{"compound": "Ca₂MgIr₂In₃", "space_group": "Cm, monoclinic", "method": "r2SCAN", "elastic constant (C44) [GPa]": 56.1, "elastic constant (C55) [GPa]": 33.4, "elastic constant (C66) [GPa]": 32.3, "elastic constant (C15) [GPa]": 0.9, "elastic constant (C25) [GPa]": 3.0, "elastic constant (C35) [GPa]": 2.9}
{"compound": "Ca2AlGe", "space_group": "Amm2", "method": "r2SCAN", "elastic constant (C11) [GPa]": 110, "elastic constant (C12) [GPa]": 20.7, "elastic constant (C13) [GPa]": 23.7, "elastic constant (C22) [GPa]": 80.8, "elastic constant (C23) [GPa]": 21.2, "elastic constant (C33) [GPa]": 90.2}